First-principles data

[r2SCAN+rVV10] C₁₆H₁₂Ag₂N₈ in P1̄: number of electrons in occupied 1s states per H atom = 0.7, occupied H 1s band center relative to the valence band maximum = -5.39 eV
[r2SCAN+U] Ag₂CoF₆ in P2₁/c: bulk/shear modulus ratio = 2.78, longitudinal sound velocity = 3.13 km/s, shear wave velocity = 1.54 km/s, mean sound speed = 1.73 km/s, Debye temperature = 213 K, minimum lattice thermal conductivity κ_min = 0.59 W/m-K
[DFT (r2SCAN)] Ba₃Cu₂O₅ in Immm: electron band mass = 7.30 mₑ
[DFT (r2SCAN)] BiPdIrO₆ in P4₂nm: net spin moment = 0.14 μB/atom
[DFT (r2SCAN)] AcCuIO₆ in C2: Curie-Weiss temperature θ_CW = 3.0 K
[DFT (r2SCAN)] La3AuIn3Ge2 in P-62m: N(E_F) = 0.58 per eV per atom
[hybrid DFT (HSE06)] NaNp₅S₈ in I4̄: calculated minimum direct band gap = 1.93 eV
[r2SCAN+rVV10] SrLa₆Te₈ in Fm3̄m: distance between the nearest lanthanum and tellurium atoms = 3.23 Å, distance between the nearest strontium and tellurium atoms = 3.30 Å
[DFT (r2SCAN)] KAuF₆ in R3̄m: effective mass of holes in the a–b plane = 3.7 mₑ, effective hole mass along the crystallographic c axis = 9.1 mₑ
[DFT (r2SCAN)] Zr₃NbN₄ in R3̄m: distance between the nearest niobium and nitrogen atoms = 2.24 Å, distance between the nearest zirconium and nitrogen atoms = 2.26 Å
[DFT (r2SCAN)] Hf₂RuPt₅ in Pbam: formation energy per atom = -1.02 eV/atom
[DFT (r2SCAN)] Nb7Te6 in P-1: Nb–Nb nearest-neighbor distance = 2.73 Å, distance between the nearest niobium and tellurium atoms = 2.75 Å